formula, symmetry, method, result
MgAg2La, Fm-3m, PET-OMAD-S (machine-learned potential), single-crystal elastic constant C11 62.77 GPa; single-crystal elastic constant C12 45.63 GPa; single-crystal elastic constant C44 -7.77 GPa; highest Gamma-point phonon wavenumber of the calculated cell 160.5 1/cm
Ce2ZrO6, P-3m1, PBEsol, calculated bandgap energy 1.85 eV